DFT results

GeTaCSn [P3m1], at 3 GPa by DFT (PBEsol) -> a 3.242 angstrom, cell length c 15.74 angstrom, mass density 8.905 g/cm³, average nearest-neighbor distance 2.298 angstrom, smallest first-neighbour distance of carbon 2.018 angstrom, maximum distance from C to its first-shell neighbors 2.214 angstrom
L12 FeNi3 by DFT (PBE) (remark: doubtful) -> Fermi velocity averaged over the Fermi surface 3.164 10⁵ m/s
Mg4VN4 [P-43m] by LAK -> net spin moment 0.1 μB per atom
corundum-type Rh2O3, -0.8% biaxial strain in the (0001) plane by DFT (PBE) -> atomic volume 11 Å3/atom
TiRuTe [F-43m] by HSE06 hybrid DFT -> calculated minimum direct band gap 2.037 eV
Cu4BiAs3S4 [Pm] by DFT (PBEsol) -> E_form -0.2 eV/atom
IrPt2NiSi4 [Pm], at 16 GPa by DFT (PBE) -> a 5.327 angstrom, lattice constant b 3.430 angstrom, cell length c 5.863 angstrom, mass density 11.68 g/cm³, average nearest-neighbor distance 2.353 angstrom, smallest first-neighbour distance of platinum 2.330 angstrom
Mn [Im-3m] by PW91 (remark: not the ground state) -> bulk modulus 247 GPa [experiment: Mn (I-43m): bulk modulus = 118 GPa (293 K)]
ordered In0.75Ga0.25Te [P3m1] by PBE0@PBE -> calculated energy band gap 1.2 eV
antifluorite Na2Se, -1% uniaxial strain along [001] by DFT (PBE) -> lowest optical phonon frequency at Γ (imaginary shown as negative) 155.3 cm⁻¹, ε∞ (isotropic average) 3.905
YPtBi [F-43m] by DFT (PBEsol) (remark: without LO-TO splitting) -> highest-frequency Γ mode without LO–TO splitting 164 cm⁻¹
ordered Hf0.5Zr0.5S2 [P-4m2] by HSE06@PBE -> calculated energy band gap 1.8 eV
Sn3PtS8 [R-3m] by DFT (PBE) -> calculated energy band gap 1.0 eV
TiTaNb5N7 [I4mm], +2.4% shear strain between [001] and [100] by DFT (PBE) -> density of states within about 0.4 eV of the Fermi energy 0.453 states/eV per atom, E(ε) − E(0) 1.566 meV/atom, shear stress τ 2.014 GPa
CuAlTi2O6 [R3], -2.25% biaxial strain in the (0001) plane, other dimensions held by r2SCAN meta-GGA (remark: doubtful) -> total (electronic + ionic) dielectric constant 23
MgCdO2 [P4/mmm] by PET-OMat-S (machine-learned potential) -> atomic volume 12 Å3/atom
Al2AsN [Cm], +1% biaxial strain in the (010) plane by r2SCAN meta-GGA -> calculated energy band gap 0.0 eV
TlHF2 [P4/mmm] by PET-MAD-S 1.6 (machine-learned potential) -> bulk modulus 67 GPa
K4CdP2 [R-3m], +2% uniaxial strain along [0001] by DFT-LDA -> E(ε) − E(0) 1.697 meV/atom, longitudinal stress in uniaxial tension (+) or compression (−) 0.851 GPa
ordered InP0.8As0.2 [I-4] by PBE+D3 -> calculated energy band gap 0.4 eV
TaVC2 [P4/mmm] by DFT (PBE) -> atomic volume 10 Å3/atom
MoRu11 [R32], -0.5% uniaxial strain along [1-100] by vdW-DF -> density of states within about 0.4 eV of the Fermi energy 0.920 states/eV per atom
K2SeBr6 [Fm-3m], +1% uniaxial strain along [110] by r2SCAN meta-GGA -> calculated energy band gap 1.9 eV
YGaTl [P-62m] by SevenNet-l3i5 (machine-learned potential) -> lowest optical phonon frequency at Γ (imaginary shown as negative) 34.58 cm⁻¹